First-principles data

* Ca2PtSnO6 in No. 14, vacant oxygen site, 4e site (0.14, 0.2, 0.45): r²SCAN with HSE06 band edges (2+/+) charge transition level above the VBM 0.44 eV, (2+/+) charge transition level below the CBM 2.31 eV, (+/0) charge transition level above the VBM 1.11 eV, (+/0) charge transition level below the CBM 1.64 eV, (0/−) charge transition level above the VBM 2.46 eV, (0/−) charge transition level below the CBM 0.30 eV
* ordered In0.75Al0.25P in No. 215, interstitial hydrogen atom: DD-RSH-CAM (+/−) charge transition level above the VBM 1.43 eV, (+/−) charge transition level below the CBM 0.65 eV
* SmBO3 in P-1, Mg on Sm's site, site 2i at 0.06 0.35 0.27: DD-RSH-CAM (remark: further charges may be stable; 4f levels left out) (0/−) charge transition level above the VBM 2.34 eV, (0/−) charge transition level below the CBM 6.47 eV
* ordered Sr0.75Ca0.25O in No. 65, vacant strontium site, 2a position with (x, y, z) = (0, 0, 0): r²SCAN with HSE06 band edges (remark: further charges may be stable) (−/2−) charge transition level above the VBM 1.16 eV, (−/2−) charge transition level below the CBM 3.66 eV